Crystal, Symmetry, Case, Method, Remark, Result
Ga2SbBi, #160, -, PBE+D3, doubtful, D(E) averaged from about 0.2 eV below to about 0.2 eV above E_F 0.059 states/eV per atom
barium pernitride (BaN2), #15, -, r²SCAN, -, D(E) averaged from about 0.2 eV below to about 0.2 eV above E_F 0.485 states/eV per atom
FeB4, Pnnm, -, r²SCAN, -, D(E) averaged from about 0.2 eV below to about 0.2 eV above E_F 0.342 states/eV per atom
In4Te3, R-3m, -, LDA, -, D(E) averaged from about 0.2 eV below to about 0.2 eV above E_F 0.475 states/eV per atom
LiPd, -, "(11-20) film, about 10 Å thick, with Ag for the outermost Li", PBE, doubtful, D(E) averaged from about 0.2 eV below to about 0.2 eV above E_F 0.399 states/eV per atom
1T-nickel ditelluride, #164, -, PBE, -, D(E) averaged from about 0.2 eV below to about 0.2 eV above E_F 0.562 states/eV per atom; average Fermi velocity 5.629 10⁵ m/s
TiNbO4, I-4m2, "(100) surface, 5.9 Å film", PBEsol, -, D(E) averaged from about 0.2 eV below to about 0.2 eV above E_F 0.397 states/eV per atom; largest single-site spin moment (m_max) 0.001 μ_B
NiAl4, #87, -, PBE, -, D(E) averaged from about 0.2 eV below to about 0.2 eV above E_F 0.406 states/eV per atom